Calculated properties

Compound & Space group & Case & Method & Result & expt. \\
\hline
NiGe (nickel monogermanide) & - & (001)-cut slab, roughly 9 angstroms thick & PBE & unit-cell edge length a 3.480 angstrom; unit cell dimension b 5.392 angstrom; average nearest-neighbor distance 2.364 angstrom; out-of-plane distance between the outermost atoms 7.674 angstrom & - \\
CdZnNbVO$_7$ & P1 & - & PBE & unit-cell edge length a 5.364 angstrom; unit cell dimension b 5.429 angstrom; unit-cell edge length c 5.907 angstrom & - \\
Sc$_2$VN$_3$ & P$\bar{3}$m1 & titanium incorporated on the vanadium sublattice ($\mathrm{Ti_{V}}$), 1 in every 4 substituted & LDA & unit-cell edge length a 3.037 angstrom; unit-cell edge length c 7.467 angstrom; average bond length at the dopant site (6 nearest neighbors) 2.096 angstrom; atomic volume change ΔΩ/Ω$_0$ 0.946 % & - \\
rock-salt yttrium monoarsenide & Fm$\bar{3}$m & - & r2SCAN & unit-cell edge length a 5.825 angstrom; mass density 5.506 g cm⁻³; average nearest-neighbor distance 2.912 angstrom; shortest interatomic distance 2.912 angstrom & a = 5.786 Å (NaCl type), density 5.59 g/cm³ (cubic) \\
Janus SnSSe & P3m1 & - & PBE+D3(BJ) & unit-cell edge length a 3.754 angstrom; unit-cell edge length c 5.910 angstrom; mass density 5.290 g cm⁻³; average nearest-neighbor distance 2.643 angstrom; average layer-to-layer distance 5.910 angstrom & - \\
zinc-blende GaP & F-43m & Se substituting for P, 6.25% Se & PBE & unit-cell edge length a 5.537 angstrom; average bond length at the dopant site (4 nearest neighbors) 2.564 angstrom; atomic volume change ΔΩ/Ω$_0$ 1.840 % & - \\
AlB2-type hafnium diboride & - & selenium incorporated on the boron sublattice ($\mathrm{Se_{B}}$), 1 in every 16 substituted & r2SCAN & unit-cell edge length a 3.191 angstrom; unit-cell edge length c 3.528 angstrom; average bond length at the dopant site (3 nearest neighbors) 2.078 angstrom; atomic volume change ΔΩ/Ω$_0$ 5.180 % & - \\
ordered Ti$_3$In$_{0.5}$Al$_{0.5}$C & P4/mmm & silicon incorporated on the aluminum sublattice ($\mathrm{Si_{Al}}$), 1 in every 4 substituted & PBEsol & unit-cell edge length a 4.162 angstrom; unit-cell edge length c 8.312 angstrom; average bond length at the dopant site (12 nearest neighbors) 2.852 angstrom; atomic volume change ΔΩ/Ω$_0$ -0.612 % & - \\